Simulation summary

crystal	symmetry	case	method	total energy per atom referenced to zero strain [meV per atom]	mean biaxial stress (tension positive) [GPa]
GaAlB2Sb4	Pmm2	+3% biaxial strain in the (001) plane	optPBE-vdW	14.49	3.007
ZnTiF6	Fm-3m	-1.5% biaxial strain in the (001) plane	r2SCAN	5.019	-3.847